Computed values

With r2SCAN+rVV10, we obtain for amorphous Si65La35 oxide (remark: a learned potential made the glass) a harmonic specific heat at 500 K of 0.609 J/g·K and a harmonic specific heat at 600 K of 0.640 J/g·K.
With r2SCAN+rVV10, we obtain for amorphous C66H34 at 1.743 g/cm³ (remark: a learned potential made the glass) a harmonic specific heat at 100 K of 0.232 J/g·K, a harmonic specific heat at 150 K of 0.405 J/g·K, a harmonic specific heat at 200 K of 0.587 J/g·K, a harmonic specific heat at 250 K of 0.774 J/g·K, a harmonic specific heat at room temperature of 0.960 J/g·K and a harmonic specific heat at 400 K of 1.31 J/g·K.
With r2SCAN+rVV10, we obtain for amorphous silicon zirconium phosphorus oxide (Zr/(Si+Zr+P) = 0.23, P/(Si+Zr+P) = 0.05) (remark: a learned potential made the glass) a harmonic specific heat at 500 K of 0.808 J/g·K and a harmonic specific heat at 600 K of 0.856 J/g·K.
Calculations on amorphous silicon hafnium aluminum oxide (Hf/(Si+Hf+Al) = 0.37, Al/(Si+Hf+Al) = 0.24) with r2SCAN+rVV10 (remark: a learned potential made the glass) yield a harmonic specific heat at 500 K of 0.527 J/g·K and a harmonic specific heat at 600 K of 0.553 J/g·K.
Calculations on amorphous As50Te40Se10 with r2SCAN+rVV10 (remark: a learned potential made the glass) yield a harmonic specific heat at 500 K of 0.255 J/g·K and a harmonic specific heat at 600 K of 0.256 J/g·K.
With r2SCAN+rVV10, we obtain for amorphous silicon lanthanum zirconium oxide (La/(Si+La+Zr) = 0.25, Zr/(Si+La+Zr) = 0.05) (remark: a learned potential made the glass) a harmonic specific heat at 500 K of 0.661 J/g·K and a harmonic specific heat at 600 K of 0.697 J/g·K.
Calculations on Fe-P-Co amorphous alloy (24 at.% P and 21 at.% Co, balance Fe) with r2SCAN meta-GGA (remark: a learned potential made the glass) yield a harmonic specific heat at 100 K of 0.245 J/g·K, a harmonic specific heat at 150 K of 0.340 J/g·K, a harmonic specific heat at 200 K of 0.393 J/g·K, a harmonic specific heat at 250 K of 0.424 J/g·K, a harmonic specific heat at room temperature of 0.443 J/g·K and a harmonic specific heat at 400 K of 0.463 J/g·K.
With r2SCAN+rVV10, we obtain for amorphous niobium silicon tantalum oxide (Si/(Nb+Si+Ta) = 0.22, Ta/(Nb+Si+Ta) = 0.08) (remark: a learned potential made the glass; the cells have voids) a harmonic specific heat at 500 K of 0.587 J/g·K and a harmonic specific heat at 600 K of 0.612 J/g·K.